Within r2SCAN, rhombohedral MoTaN in R3m is found to have a product of resistivity and electron mean free path, averaged over directions of 10.35 10⁻¹⁶ Ω m², a basal-plane resistivity scaling figure of merit (ρ_0λ) of 10.60 10⁻¹⁶ Ω m², an out-of-plane (c-axis) ρλ product of 9.873 10⁻¹⁶ Ω m², a VRH Poisson's ratio of 0.411, a speed of sound (longitudinal, polycrystalline) of 5.431 km/s and an isotropic aggregate V_S of 2.113 km/s.